Calculated properties

Calculations on TiGaB [P-6m2] with MACE-MPA-0 (machine-learned potential) (remark: without LO-TO splitting) yield a highest optical phonon frequency at Γ of 631 cm-1.

Calculations on HfPbS3Te [P3m1] (on the lattice of HfSnS3Te) with HSE06 yield a calculated band gap of 0.00 eV.

With rVV10, we obtain for SnSi2P3 [P1] a Voigt–Reuss–Hill shear modulus of 24.52 GPa, a Hill-averaged Young's modulus of 60.72 GPa, a highest zone-center phonon frequency of the computed cell of 486.4 cm-1, an energy relative to the composition-weighted average of SnP and SiP in their R3m forms of 25.43 meV/atom and a Poisson's ratio (Voigt–Reuss–Hill average) of 0.238.

Calculations on PdRhO2 delafossite with AM05 yield a lowest zone-center optical phonon frequency (negative if imaginary) of 142.2 cm-1.

Calculations on Ga6P3SbAs2 [Cm] with HSE06 yield an E_f of -0.41 eV atom⁻¹.

Calculations on ordered Ti0.5Zr0.5GeSi [F222] with PET-MAD-S 1.6 (machine-learned potential) (remark: without LO-TO splitting) yield a highest optical phonon frequency at Γ of 372 cm-1.

Calculations on Os2Ca2Ge2C [C2/m] (in the unit cell of Ca2Fe2Ge2C) with PET-OMat-S (machine-learned potential) (remark: without LO-TO splitting) yield a highest optical phonon frequency at Γ of 1004 cm-1.

With r2SCAN+D3(BJ)-ATM, we obtain for Sn2GeS3Se3 [P3m1] a cell volume per atom of 23.8 Å³ per atom.

Calculations on Cr10WRe [C2/m] with TM (remark: doubtful: it includes the strain energy of another functional's geometry) yield an E_f of 0.16 eV atom⁻¹.

Calculations on GaNb4C2P [P-6m2] with PET-MAD-S 1.6 (machine-learned potential) (remark: without LO-TO splitting) yield a highest optical phonon frequency at Γ of 576 cm-1.

Calculations on Ga2Al2P3Bi [P3m1] with PBEsol yield an E_f of -0.27 eV atom⁻¹.

With BEEF-vdW, we obtain for Cd3Sn2S2Te3 [C2/m] (in the unit cell of Sn2Ge3S2Te3) (remark: doubtful: it relaxed to a cell whose proportions differ from the given one's by over 8%) a calculated band gap of 0.22 eV.

Calculations on Bi2SrO4 [C2/m] (in the unit cell of CaBi2O4) with r²SCAN yield a static dielectric constant of 24.1.

With PBEsol, we obtain for RbTlPdF3Br [Pm] (+2% biaxial strain in the (001) plane, other dimensions held) a strain energy of 2.763 meV/atom and a mean biaxial stress (tension positive) of 0.943 GPa.

With revTPSS, we obtain for MgHf2Au3 [P4/mmm] (at 10 GPa) a D(E) averaged from about 0.2 eV below to about 0.2 eV above EF of 0.685 states/eV per atom.

With PBEsol, we obtain for BeLi2Si [F-43m] a harmonic average of the effective mass of holes over crystal directions of 0.106 m_0, a Voigt–Reuss–Hill shear modulus of 66.24 GPa, a Hill-averaged Young's modulus of 149.3 GPa, an elastic constant C11 of 134.0 GPa and an elastic constant C12 of 33.06 GPa.

With LDA, we obtain for AgPdRhZr [Pmmm] a D(E) averaged from about 0.2 eV below to about 0.2 eV above EF of 0.205 states/eV per atom and a mean Fermi speed of 4.034 10⁵ m/s.

With PBEsol, we obtain for K3H2Br [P-3m1] a Voigt–Reuss–Hill shear modulus of 9.01 GPa, a Hill-averaged Young's modulus of 22.24 GPa, an elastic constant C11 of 24.30 GPa, an elastic constant C12 of 8.71 GPa and an elastic constant C13 of 8.80 GPa.

Calculations on ScLa3S6 [P3m1] with SCAN0 yield a calculated band gap of 3.72 eV.

With r²SCAN, we obtain for LaZrSi [P4/nmm] an out-of-plane (c-axis) ρλ product of 26.46 10⁻¹⁶ Ω m².

Calculations on ordered Ga1.5Al0.5NAs [Pmm2] with r²SCAN yield a D(E) averaged from about 0.2 eV below to about 0.2 eV above EF of 0.094 states/eV per atom.

Calculations on In4Cu2Ni [R-3m] with LDA (VWN) yield a D(E) averaged from about 0.2 eV below to about 0.2 eV above EF of 0.431 states/eV per atom.

Calculations on NbMo3S2Se6 [P3m1] with GFN1-xTB (tight binding) (remark: doubtful: it relaxed to a cell whose proportions differ from the given one's by over 8%) yield a cell volume per atom of 18.8 Å³ per atom.

Calculations on Mg5TiSn2 [C222] with LDA yield an E_f of -0.12 eV atom⁻¹.